Within GGA-PBE, Ge_Al in B1 AlN (1 in 16) (remark: doubtful: the moment doesn't fit the electron count, so bands are partly filled on this k-mesh) is found to have a net spin magnetic moment per cell of 0.580 μB and a largest atomic spin magnetic moment of 0.142 μB.
V_Zn^{×} in MgZnSiO4 [Imma] (28-atom cell) was studied in TPSS, where its net spin magnetic moment per cell equals 1.984 μB and its largest atomic spin magnetic moment equals 0.191 μB.
V_Ge^{×} in GeSiN2O [Cm] (30-atom cell) was studied in GGA-PBEsol, where its net spin magnetic moment per cell equals 4 μB and its largest atomic spin magnetic moment equals 0.673 μB.
F_i^{×} in NaAuF4 [I4/mcm] (24-atom cell) was studied in r2SCAN+D3(BJ), where its net spin magnetic moment per cell equals 0.999 μB and its largest atomic spin magnetic moment equals 0.383 μB.
P_S (site 1 of 4) in ZnS [R3m] (1 in 16) was studied in GGA-PBE (remark: doubtful: the moment doesn't fit the electron count, so bands are partly filled on this k-mesh), where its net spin magnetic moment per cell equals 0.556 μB and its largest atomic spin magnetic moment equals 0.124 μB.
Al_i^{×} in Al3InO6 [R3] (40-atom cell) was studied in RPBE (remark: doubtful), where its net spin magnetic moment per cell equals 0.213 μB and its largest atomic spin magnetic moment equals 0.015 μB.
Within GGA-PBEsol, V_Ca^{×} in Ca6HfO8 [Fm-3m] (30-atom cell) is found to have a net spin magnetic moment per cell of 2.001 μB and a largest atomic spin magnetic moment of 0.235 μB.
Co_In in InGaS2 [P6_3mc] (1 in 8) was studied in DFT-LDA, where its net spin magnetic moment per cell equals 2.009 μB and its largest atomic spin magnetic moment equals 1.641 μB.
V_Th^{×} in ThSiO4 [I4_1/amd] (36-atom cell) was studied in r2SCAN meta-GGA, where its net spin magnetic moment per cell equals 4 μB and its largest atomic spin magnetic moment equals 0.397 μB.
Within GGA-PBE, Zr substituting for Nb in rhombohedral KNbO3 [R3m] (1 in 7) is found to have a net spin magnetic moment per cell of 0.998 μB and a largest atomic spin magnetic moment of 0.065 μB.
A neutral Sb vacancy in Mg3Sb2 [P-3m1] (30-atom cell) was studied in GGA-PBEsol (remark: doubtful), where its net spin magnetic moment per cell equals 0.000 μB and its largest atomic spin magnetic moment equals 0.000 μB.
Within PBE+D3(BJ), V_Se^{×} (site 1 of 3) in Hf2Se3Te [P2_1/m] (24-atom cell) (remark: doubtful: the moment doesn't fit the electron count, so bands are partly filled on this k-mesh) is found to have a net spin magnetic moment per cell of 1.659 μB and a largest atomic spin magnetic moment of 0.246 μB.